r2SCAN+U predicts that double perovskite Ba2MoO6Zn has an E_form of -2.57 eV atom⁻¹. PBE gives cubic Laves phase Ni2Sc a bulk elastic modulus of 142 GPa. r2SCAN's harmonic phonons, and in part a learned potential's expansion of a structure that it relaxed and DFT didn't predicts that CaAl2Se4 (calcium aluminum selenide) in #66 has a ΔE_g(ZPR) with r²SCAN phonons of -168 meV, an E_g(300 K) − E_g(static) with r2SCAN phonons of -331 meV and a slope of E_g(T) near 300 K with phonons from r2SCAN of -0.798 meV/K. r²SCAN predicts that BO4Sb in #82 has an E_form of -1.74 eV atom⁻¹.